Calculations on carbon dioxide (space group Pnma, No. 62) (at 2 GPa) with HSE06+D3 yield a calculated Eg (direct) of 8.624 eV.